We ran r2SCANh on tetragonal MnCu16B15S32 [P-4, tetragonal] and found that its enthalpy of formation is -0.48 eV/atom.
We ran r2SCAN+rVV10 on rhombohedral Ta3CdCaTl3O14 [R-3m, rhombohedral] and found that its enthalpy of formation is -2.26 eV/atom.
When monoclinic SF8 [C2/m, monoclinic] is calculated with r2SCAN+rVV10, the enthalpy of formation is -1.54 eV/atom.
We ran r2SCAN+U on monoclinic Co35BeO36 [Pm, monoclinic] and found that its enthalpy of formation is -1.28 eV/atom.
We ran DFT-r2SCAN on monoclinic Hg2Ag2SiSe3S2 [Cc, monoclinic] and found that its enthalpy of formation is -0.33 eV/atom.
When BaCrO4 [I41/a] is calculated with DFT-r2SCAN, the enthalpy of formation is -2.56 eV/atom. Experiment gives BaCrO4 (Pnma) a formation enthalpy of -1428 kJ/mol (298 K).
When trigonal Nb9Cr3S16 [P-3m1, trigonal] is calculated with DFT-r2SCAN, the enthalpy of formation is -1.24 eV/atom.
We ran r2SCAN+U on triclinic Fe5Na4Ge7O24 [P1, triclinic] and found that its enthalpy of formation is -1.86 eV/atom.
When Cs20Li2Ag8BiTa9Te40 [F222] is calculated with r2SCAN+rVV10, the enthalpy of formation is -0.81 eV/atom.
When PbHf(BO3)2 [R-3] is calculated with DFT-r2SCAN, the enthalpy of formation is -2.73 eV/atom.
When cubic SnMnRu2 [Fm-3m, cubic] is calculated with DFT-r2SCAN, the enthalpy of formation is -0.22 eV/atom.
We ran HSE06+D3 on rhombohedral RbGeBr3 [R3m, rhombohedral] and found that its enthalpy of formation is -1.16 eV/atom.
When monoclinic LiBiO4H2 [P21/c, monoclinic] is calculated with r2SCAN+D4, the enthalpy of formation is -1.27 eV/atom.
When triclinic Ga6SbIO14F2 [P1, triclinic] is calculated with optB86b-vdW, the enthalpy of formation is -1.66 eV/atom.
When triclinic SnGa7Mg15CuAg8S32 [P1, triclinic] is calculated with r2SCANh, the enthalpy of formation is -1.11 eV/atom.
When NdCo4B4 [P42/n] is calculated with DFT-r2SCAN, the enthalpy of formation is -0.39 eV/atom.